First-principles data

monoclinic CdAg2GeTe2Se2 (space group C2), biaxial ε_∥ = -0.75%, (100) plane / PBEsol (remark: without LO-TO splitting) / highest optical phonon frequency at Γ 250 cm-1
SrIrFeB2 (space group I-4m2) / PBEsol (remark: without LO-TO splitting) / highest optical phonon frequency at Γ 701 cm-1
cubic Al2Pd (space group Fm-3m), [110], [001] shear strain component = +4.5% / PBEsol (remark: without LO-TO splitting) / highest optical phonon frequency at Γ 286 cm-1
rhombohedral Zn3Hg2S2Te3 (space group R3m) / r2SCAN (remark: without LO-TO splitting) / highest optical phonon frequency at Γ 308 cm-1
half-Heusler SnPdZr, biaxial ε_∥ = -1%, (111) plane / r2SCAN (remark: without LO-TO splitting) / highest optical phonon frequency at Γ 203 cm-1
CuAgZnGeS4 (space group I-4), +1.12% shear strain between [110] and [001] / PBEsol (remark: without LO-TO splitting) / highest optical phonon frequency at Γ 362 cm-1
trigonal Ge2SSeTe2 (space group P3m1) / rVV10 (remark: without LO-TO splitting) / highest optical phonon frequency at Γ 312 cm-1
tetragonal CoRuHf4 (space group I422) / PET-OMat-S (machine-learned potential) (remark: without LO-TO splitting) / highest optical phonon frequency at Γ 211 cm-1
trigonal SnLuSbO6 (space group P312) / vdW-DF2 (remark: without LO-TO splitting) / highest optical phonon frequency at Γ 612 cm-1
β1-AlCu3, -0.75% strain applied along the [111] axis / BLYP (remark: without LO-TO splitting) / highest optical phonon frequency at Γ 276 cm-1
tetragonal GaAgSiSe4 (space group I-4) / PBEsol (remark: without LO-TO splitting) / highest optical phonon frequency at Γ 414 cm-1
tetragonal Pb3PtBa (space group I4mm) / r2SCAN (remark: without LO-TO splitting) / highest optical phonon frequency at Γ 133 cm-1
CaS3 (space group Aea2), on the lattice of SrS3 / PBEsol+D3 (remark: without LO-TO splitting) / highest optical phonon frequency at Γ 467 cm-1
tetragonal Pd3Cu (space group I4/mmm) / r2SCAN (remark: without LO-TO splitting) / highest optical phonon frequency at Γ 225 cm-1
Cd4Mg2STe5 (space group P3m1) / PBEsol (remark: without LO-TO splitting) / highest optical phonon frequency at Γ 289 cm-1
orthorhombic Co2N (space group Pnnm), [010], [100] shear strain component = +5.4% / r2SCAN (remark: without LO-TO splitting) / highest optical phonon frequency at Γ 700 cm-1